Simulation summary

Compound & System & Theory & Remark & Binding energy (positive if bound) relative to interstitial H 5.1 Å into the amorphous SiO2 (Fermi level at the VBM of monolayer MoS2) [eV] & Binding energy (positive if bound) relative to interstitial H 5.1 Å into the amorphous SiO2 (Fermi level at mid-gap of monolayer MoS2) [eV] & Binding energy (positive if bound) relative to interstitial H 5.1 Å into the amorphous SiO2 (Fermi level at the CBM of monolayer MoS2) [eV] \\
\hline
O dangling bond (backed by one Si) with added H near the interface of amorphous SiO2 on monolayer MoS2 & distance from interface 1 into the amorphous SiO$_{2}$: 1.1 Å & r2SCAN+rVV10 & one site in one model; a lower structure may be missing; the same calculation in HSE06 missed its lab check & 2.88 & 2.88 & 2.60 \\